rock-salt ZrC (Fm-3m) by B3LYP -> theoretical band gap 0.00 eV
rock salt sodium bromide (Fm$\bar{3}$m, #225) by HSEsol -> theoretical band gap 5.31 eV; vs measured: band gap 7.5 eV (NaCl structure)